First-principles data

PW91 run on HfWSi2 (space group P4/mmm) finished: density of states within about 0.2 eV of the Fermi level = 0.616 states/eV per atom, mean Fermi velocity = 3.880 10⁵ m/s
AM05 run on IrPt2NiSi2 (space group R-3m) finished: density of states within about 0.2 eV of the Fermi level = 0.608 states/eV per atom
LDA run on HfTaNb2N4 (space group P2/m) finished: density of states within about 0.2 eV of the Fermi level = 0.375 states/eV per atom
PBEsol run on NiCu4 (space group R-3m), under +3.6% shear between [1-100] and [0001] finished: density of states within about 0.2 eV of the Fermi level = 0.472 states/eV per atom, energy relative to the unstrained cell = 2.499 meV/atom